We ran PBEsol on CaCu5-type Co5La in No. 191 and found that its enthalpy of formation is 0.01 eV per atom. When Pb2SSe in No. 99 is calculated with WC (remark: doubtful: it includes the strain energy of another functional's geometry), the enthalpy of formation is -0.53 eV per atom. When Ba2SrTi3O9 in Amm2 is calculated with AM05 (remark: doubtful: it includes the strain energy of another functional's geometry), the enthalpy of formation is -3.12 eV per atom. When Na2HfVO4 in P4/mmm is calculated with PBEsol, the enthalpy of formation is -2.17 eV per atom. We ran SevenNet-0 (machine-learned potential) on YAgOSe in R3m and found that its enthalpy of formation is -1.63 eV per atom. When GeBiSbS4 in No. 160 is calculated with MACE-MPA-0 (machine-learned potential) (remark: doubtful: it includes the strain energy of another functional's geometry), the enthalpy of formation is -0.22 eV per atom. We ran PBE on Ga5P4As in Imm2 and found that its enthalpy of formation is -0.40 eV per atom. We ran PBEsol on K2NiF4-type Ca2SiO4 and found that its enthalpy of formation is -3.06 eV per atom. When Ca2SiO4 (β, P21/c) is measured, the formation enthalpy is -551.1 kcal/mol, or -3.414 eV/atom (298 K). We ran SevenNet-l3i5 (machine-learned potential) on Ni2CoPd in No. 216 and found that its enthalpy of formation is 0.16 eV per atom. We ran SevenNet-0 (machine-learned potential) on IrRu2Nb in No. 225 and found that its enthalpy of formation is -0.25 eV per atom. We ran PBE on NiRuFe2 in No. 123 (remark: not the ground state; doubtful) and found that its enthalpy of formation is 0.13 eV per atom. We ran r2SCAN on AlPt2YP in No. 129 and found that its enthalpy of formation is -1.11 eV per atom.